First-principles data

Formula; Symmetry; Functional; Result
Tl2TmInBr6; R3; r2SCAN+rVV10; "valence-band hole effective mass within the ab plane 1.1 m0; hole effective mass along the c axis 6.1 m0"
EuAsO2I; P21/m; r²SCAN; mh* (∥ b) 26 m0